We ran r2SCAN+D3(BJ) on Tl₃Al₃Se₅Te [Cm] and found that its density is 5.842 g/cm³, its mean distance to the nearest neighbour is 2.498 Å, its lattice constant a is 20.42 Å, its lattice constant b is 3.957 Å, its lattice constant c is 9.614 Å and its β of the conventional cell is 117.1 °.
When MgCd₄HgSe₄S₂ [Cm] is calculated with r2SCAN, the density is 5.326 g/cm³, the mean distance to the nearest neighbour is 2.569 Å, the lattice constant a is 15.72 Å, the lattice constant b is 4.274 Å, the lattice constant c is 10.15 Å and the β of the conventional cell is 105.3 °.
We ran PBEsol on Sr₂SbVO₆ [Fm3̄m] and found that its density is 5.952 g/cm³, its mean distance to the nearest neighbour is 2.140 Å, its lattice constant a is 7.912 Å and its mean distance from Sr to its 12 nearest neighbours is 2.797 Å.
We ran PBEsol on Sr₂HfTiO₆ [P4mm] and found that its density is 6.416 g/cm³, its mean distance to the nearest neighbour is 2.085 Å, its lattice constant a is 5.624 Å, its lattice constant c is 4.072 Å and its mean distance from Sr to its 8 nearest neighbours is 2.762 Å.
We ran PBEsol on Al2B2SbP3 [Fmm2] and found that its density is 3.486 g/cm³, its mean distance to the nearest neighbour is 2.142 Å, its lattice constant a is 7.104 Å, its lattice constant b is 7.254 Å, its lattice constant c is 10.73 Å and its mean distance from Sb to its 4 nearest neighbours is 2.434 Å.
When NiAuAg₆In₄ [Cm] is calculated with r2SCAN, the density is 10.33 g/cm³, the mean distance to the nearest neighbour is 2.834 Å, the lattice constant a is 10.18 Å, the lattice constant b is 9.657 Å, the lattice constant c is 5.123 Å and the β of the conventional cell is 119.6 °.
We ran r2SCAN on SnGeCSi₂ [Cm] and found that its density is 4.691 g/cm³, its mean distance to the nearest neighbour is 2.097 Å, its lattice constant a is 19.88 Å, its lattice constant b is 3.448 Å, its lattice constant c is 5.523 Å and its β of the conventional cell is 104.0 °.
When Ta₄CN [P2₁/m] is calculated with r2SCAN, the density is 15.28 g/cm³, the mean distance to the nearest neighbour is 2.175 Å, the lattice constant a is 4.899 Å, the lattice constant b is 3.099 Å, the lattice constant c is 10.74 Å and the β of the conventional cell is 90.08 °.
We ran PBEsol on In2SbP [P-4m2] and found that its density is 5.327 g/cm³, its mean distance to the nearest neighbour is 2.642 Å, its mean distance from P to its 4 nearest neighbours is 2.597 Å and its mean distance from Sb to its 4 nearest neighbours is 2.779 Å.
We ran PBE on SnZnSSe [P3m1] and found that its density is 4.181 g/cm³, its mean distance to the nearest neighbour is 2.524 Å and its mean distance from Sn to its 4 nearest neighbours is 3.041 Å.
When Zr₄MnAl₇ [Amm2] is calculated with PBEsol, the density is 4.934 g/cm³, the mean distance to the nearest neighbour is 2.700 Å, the lattice constant a is 8.623 Å, the lattice constant b is 5.254 Å, the lattice constant c is 9.044 Å and the mean distance from Mn to its 6 nearest neighbours is 2.593 Å.
When HfMo₂TiO₈ [Pmmm] is calculated with PBE, the density is 6.432 g/cm³, the mean distance to the nearest neighbour is 2.027 Å, the lattice constant a is 3.155 Å, the lattice constant b is 6.672 Å, the lattice constant c is 6.698 Å and the mean distance from Mo to its 6 nearest neighbours is 2.030 Å.
When ZrSn₂GeO₈ [I4̄] is calculated with PBE, the density is 6.483 g/cm³, the mean distance to the nearest neighbour is 1.951 Å, the lattice constant a is 5.037 Å, the lattice constant c is 10.69 Å, the mean distance from Zr to its 4 nearest neighbours is 2.091 Å and the mean distance from Sn to its 4 nearest neighbours is 2.117 Å.
When Hg3Zn3Te2SSe3 [P31m] is calculated with PBE, the density is 6.477 g/cm³, the mean distance to the nearest neighbour is 2.557 Å, the lattice constant a is 7.417 Å, the lattice constant c is 7.114 Å, the mean distance from S to its 4 nearest neighbours is 2.527 Å and the mean distance from Te to its 4 nearest neighbours is 2.771 Å.
We ran PBEsol on ordered Ba₀.₇₅Sr₀.₂₅ [Fm3̄m] and found that its density is 3.677 g/cm³, its mean distance to the nearest neighbour is 4.185 Å, its lattice constant a is 9.664 Å, its mean distance from Ba to its 8 nearest neighbours is 4.185 Å and its mean distance from Sr to its 8 nearest neighbours is 4.185 Å.
We ran PBEsol on SrCaPbTiO₆ [I4̄] and found that its density is 6.230 g/cm³, its mean distance to the nearest neighbour is 2.077 Å, its lattice constant a is 5.589 Å, its lattice constant c is 8.170 Å, its mean distance from Sr to its 8 nearest neighbours is 2.688 Å and its mean distance from Ca to its 8 nearest neighbours is 2.605 Å.